{"compound": "C14 ZrMn2", "space_group": "P63/mmc", "method": "r2SCAN", "calculated bandgap energy [eV]": 0.00}